First-principles data

With DFT (PBEsol), we obtain for a sheet of PbZnTe2 (P3m1) (1 layer) a hole effective mass m_h* harmonically averaged over directions of 1.018 m₀.
Calculations on Sr2TeSeV4O16 (C2/m) with optB88-vdW (remark: doubtful) yield a hole effective mass m_h* harmonically averaged over directions of 2.734 m₀.
Calculations on FeNb2S6 (No. 8) with BEEF-vdW (remark: doubtful) yield a hole effective mass m_h* harmonically averaged over directions of 2.319 m₀.
With hybrid DFT (HSE06), we obtain for K2AgAuSeS (Cm) a hole effective mass m_h* harmonically averaged over directions of 0.541 m₀ and a mixing energy relative to K2AgAuS2 and K2AgAuSe2 in the P-6m2 structure of 3.559 meV atom⁻¹.
With BEEF-vdW, we obtain for Al4In2PSb5 (No. 39) a hole effective mass m_h* harmonically averaged over directions of 0.149 m₀.
With r²SCAN+D3(BJ), we obtain for a two-dimensional (2D) nanosheet of GaS2 (No. 2) (3L) a hole effective mass m_h* harmonically averaged over directions of 2.948 m₀.
With hybrid DFT (HSE06), we obtain for Cs2K2ZnSb2 (No. 166) a hole effective mass m_h* harmonically averaged over directions of 1.354 m₀.
With DFT (r2SCAN), we obtain for BaHfAsPO8 (Cm) (remark: doubtful) a hole effective mass m_h* harmonically averaged over directions of 3.876 m₀.
With DFT (PBEsol), we obtain for BaAgBiSe3 (P21/m) (remark: doubtful) a hole effective mass m_h* harmonically averaged over directions of 1.258 m₀.
With N12, we obtain for Y2ScAlO6 (No. 148) a hole effective mass m_h* harmonically averaged over directions of 1.033 m₀.
Calculations on Tl5BiSe4 (No. 12) with DFT (r2SCAN) yield a hole effective mass m_h* harmonically averaged over directions of 0.348 m₀.
With LDA (VWN), we obtain for a two-dimensional (2D) nanosheet of zirconium diselenide (No. 186) (3L) (remark: doubtful: the gap is so narrow that the bands may be inverted) a hole effective mass m_h* harmonically averaged over directions of 0.167 m₀.